DFT results

Calculations on cubic Cs(110) on cubic YZn(110) with r2SCAN+rVV10 yield a work of separation of 0.68 J/m², a shortest nearest-neighbor distance across the interface of 3.63 Å and a ΔΦ (film relative to the substrate) of -1.54 eV.
Calculations on Ru/SiGe(001) with r2SCAN with HSE06 band edges yield a φBn of 0.66 eV and a φBp of 0.37 eV.
With r2SCAN+rVV10, we obtain for the MgSiN2(100)/Ir(111) interface (remark: this method failed its lab check) a work of separation of 2.58 J/m², an adhesion work (no more than twice the surface energy of the metal) of 2.58 J/m² and an angle of contact of 96 °.
Calculations on Nb3Ti on amorphous Al2O3 with DFT-r2SCAN (remark: a learned potential made the glass) yield a metal work function after separation from the dielectric of 3.732 eV and an unrelaxed work of separation of 3.377 J/m².
Calculations on orthorhombic SrRuO3(101)/cubic BN(100) with r2SCAN+rVV10 with HSE06 band edges (remark: this method failed a lab check: a barrier's change between two metals on one substrate) yield a φBn of 4.43 eV and a φBp of 1.37 eV.
Calculations on rhombohedral CuGaO2(01-12) on cubic TaRuSb(110) with r2SCAN+rVV10 yield a work of separation of 1.84 J/m², a shortest nearest-neighbor distance across the interface of 2.04 Å and a dipole-induced potential shift at the interface of -0.24 eV.
With r2SCAN with HSE06 band edges, we obtain for W2B on O-terminated diamond(110) (remark: this method failed its lab check) a φBn of 3.15 eV and a φBp of 2.15 eV.
Calculations on hexagonal Ti(10-10) on rhombohedral LiTaO3(11-20) with r2SCAN+rVV10 yield a shortest nearest-neighbor distance across the interface of 1.97 Å and a dipole-induced potential shift at the interface of 0.51 eV.